δ-WN (P-6m2), +3.6% uniaxial strain along [1-100]
functional: PET-MAD-S 1.6 (machine-learned potential)
energy relative to the unstrained cell: 15.47 meV/atom
uniaxial stress, positive in tension: 12.96 GPa

Pb5GeS4Se2 (C2/m)
functional: SevenNet-l3i5 (machine-learned potential)
lowest optical phonon at the zone centre (negative if imaginary): -94.67 cm⁻¹